{"compound": "SnGeSSe", "space_group": "P2_1/m", "system": "freestanding sheet, 1L", "method": "HSE06@PBE", "computed lowest direct bandgap [eV]": 1.820}
{"compound": "Ag5Se", "space_group": "P-62m", "system": "neutral Se vacancy, 36-atom cell", "method": "DFT-LDA", "DOS within ~0.4 eV of EF [states/eV per atom]": 0.218}
{"compound": "Pt5SSe9", "space_group": "P3m1", "system": "neutral Se interstitial, 45-atom cell", "method": "HSE06+D3(BJ)", "remark": "doubtful", "DOS within ~0.4 eV of EF [states/eV per atom]": 0.141}
{"compound": "VS", "space_group": "P-6m2", "system": "In replacing vanadium, substituted fraction x = 1/18", "method": "r2SCAN meta-GGA", "DOS within ~0.4 eV of EF [states/eV per atom]": 0.729}
{"compound": "TaCo5", "space_group": "Cmmm", "system": "(100) surface, 5.3 Å film", "method": "DFT-LDA", "remark": "doubtful: it includes the strain energy of another functional's geometry", "surface formation energy [J/m2]": 3.69}
{"compound": "stannite-type Cu2CdSnSe4", "system": "Al replacing Sn, substituted fraction x = 1/4", "method": "PET-OMAD-S (machine-learned potential)", "ΔE_sub [eV]": -1.14}
{"compound": "Ag4Cu(0 0 1) surface", "space_group": "Cmcm", "system": "thickness t = 4.0 Å", "method": "r2SCAN meta-GGA", "surface formation energy [J/m2]": 1.08}
{"compound": "IrAsSe", "space_group": "P213", "method": "r2SCAN meta-GGA", "photon energy at which the absorption coefficient reaches 10 μm⁻¹ [eV]": 2.248, "reflectance at 589 nm [%]": 44.91, "index of refraction n for 589 nm light": 5.057, "extinction coefficient at 589 nm": 0.171, "index of refraction n for 193 nm light": 1.620, "extinction coefficient at 193 nm": 2.365}
{"compound": "Hf2WSi2", "space_group": "P4/mbm", "system": "(100) surface, 13.2 Å film", "method": "r2SCAN meta-GGA", "computed band gap [eV]": 0.00}
{"compound": "CoNi2Ga6", "space_group": "P-3m1", "system": "neutral Ni-site vacancy, 36 atoms per supercell", "method": "r2SCAN meta-GGA", "mean outward displacement of first-shell atoms from the defect site [Å]": -0.027, "maximum change in position of a host atom [Å]": 0.152}
{"compound": "ordered Cd0.5Hg0.5Se", "space_group": "P1", "method": "TM", "computed occupied-unoccupied gap [eV]": 0.000}
{"compound": "Zn3STe2", "space_group": "Cc", "method": "PET-MAD-S 1.6 (machine-learned potential)", "Debye characteristic temperature from elastic data [K]": 255.1}
{"compound": "RuCoNiAl", "system": "(100)-oriented film, ≈7-Å-thick layer", "method": "r2SCAN meta-GGA", "net magnetic moment μ [μB per atom]": 0.86}
{"compound": "Cd2P2O7", "space_group": "P-1", "system": "neutral P-site vacancy (site 2 of 2), supercell size: 44 atoms, reference: pure elements", "method": "r2SCAN+D4", "remark": "doubtful: it includes the strain energy of another functional's geometry", "E_f [eV]": 11.76}
{"compound": "CaCu8As4(1 0 1) surface", "space_group": "I4/m", "system": "thickness t = 10.7 Å", "method": "HSE06 hybrid DFT", "computed band gap [eV]": 0.00}
{"compound": "FrVTe2", "space_group": "C2/c", "method": "r2SCAN+D3(BJ)", "net magnetic moment μ [μB per atom]": 0.50}